{"formula": "Ni3Si", "sg": "I4/mmm", "case": "(100) surface, 7.0 Å film", "xc": "DFT (LDA)", "mean density of states in a window of roughly ±0.2 eV centred on E_F [states/eV per atom]": 1.030}
{"formula": "tetragonal Ni₂CaSiAs", "sg": "No. 107", "case": "(100) surface, 6.0 Å film", "xc": "hybrid DFT (HSE06)", "mean density of states in a window of roughly ±0.2 eV centred on E_F [states/eV per atom]": 0.341}
{"formula": "orthorhombic Sn₂InAg₃", "sg": "No. 63", "case": "(010) surface, 4.3 Å film", "xc": "DFT (r2SCAN)", "mean density of states in a window of roughly ±0.2 eV centred on E_F [states/eV per atom]": 0.429}
{"formula": "monoclinic Zr₃Sc₂C₄", "sg": "No. 12", "xc": "r2SCAN+SOC", "mean density of states in a window of roughly ±0.2 eV centred on E_F [states/eV per atom]": 0.382}
{"formula": "tetragonal Co₃RhMn₄", "sg": "No. 139", "case": "(100) surface, 4.0 Å film", "xc": "DFT-PBEsol", "mean density of states in a window of roughly ±0.2 eV centred on E_F [states/eV per atom]": 1.492, "spin polarization near the Fermi level [%]": 48.92, "maximum local spin moment [Bohr magnetons]": 3.117}
{"formula": "BaAgCuSb2", "sg": "P4/nmm", "xc": "HISS", "mean density of states in a window of roughly ±0.2 eV centred on E_F [states/eV per atom]": 0.304}
{"formula": "TaWS3Te", "sg": "Cm", "case": "sheet, 2 layers", "xc": "rVV10", "mean density of states in a window of roughly ±0.2 eV centred on E_F [states/eV per atom]": 0.575}
{"formula": "tetragonal PuOCl (plutonium oxide chloride)", "sg": "No. 129", "xc": "MS1", "remark": "doubtful", "mean density of states in a window of roughly ±0.2 eV centred on E_F [states/eV per atom]": 2.116, "spin polarization near the Fermi level [%]": 100}
{"formula": "hexagonal Al₃FeZr₃Si₂", "sg": "No. 189", "case": "(101̄0) surface, 5.7 Å film", "xc": "hybrid DFT (HSE06)", "mean density of states in a window of roughly ±0.2 eV centred on E_F [states/eV per atom]": 0.474}
{"formula": "Nb2O3", "sg": "C2/c", "case": "(100) surface, 8.2 Å film", "xc": "r2SCAN+D3(BJ)-ATM", "mean density of states in a window of roughly ±0.2 eV centred on E_F [states/eV per atom]": 0.247}
{"formula": "cubic AlAu₂Sc", "sg": "No. 225", "case": "(110) surface, 11.5 Å film", "xc": "hybrid DFT (HSE06)", "mean density of states in a window of roughly ±0.2 eV centred on E_F [states/eV per atom]": 0.389}
{"formula": "orthorhombic PdHfSi₂", "sg": "No. 26", "case": "(010) surface, 20.9 Å film", "xc": "DFT (r2SCAN)", "mean density of states in a window of roughly ±0.2 eV centred on E_F [states/eV per atom]": 0.527}
{"formula": "SrInP", "case": "(100) film, about 7 Å thick (on the ordered crystal's own axes), with Ca for the outermost Sr", "xc": "WC", "remark": "doubtful", "mean density of states in a window of roughly ±0.2 eV centred on E_F [states/eV per atom]": 0.365}
{"formula": "TiV2Mo", "sg": "Fm-3m", "case": "(110) surface, 8.6 Å film", "xc": "HSEsol", "mean density of states in a window of roughly ±0.2 eV centred on E_F [states/eV per atom]": 1.150}
{"formula": "tetragonal SnVTi₂", "sg": "No. 123", "case": "(110) surface, 7.0 Å film", "xc": "DFT (r2SCAN)", "mean density of states in a window of roughly ±0.2 eV centred on E_F [states/eV per atom]": 1.144}
{"formula": "hexagonal ScSb (scandium monoantimonide)", "sg": "No. 194", "case": "(112̄0) surface, 10.2 Å film", "xc": "WC", "remark": "doubtful", "mean density of states in a window of roughly ±0.2 eV centred on E_F [states/eV per atom]": 0.378}